r2SCAN+U predicts that monoclinic MgNiP2O7 (space group #5) has a mean Ni spin magnetic moment including the spin polarization it induces of 2 Bohr magnetons.
DFT-r2SCAN gives orthorhombic Mg3MnN3 (space group #63) a mean Mn spin magnetic moment including the spin polarization it induces of 1.97 Bohr magnetons.
DFT-r2SCAN predicts that rhombohedral AgCrSe2 (silver chromium diselenide) (space group #166) has a mean Cr spin magnetic moment including the spin polarization it induces of 3 Bohr magnetons.
DFT-r2SCAN predicts that tetragonal Ba2VO4 (space group #139) has a mean V spin magnetic moment including the spin polarization it induces of 0.90 Bohr magnetons.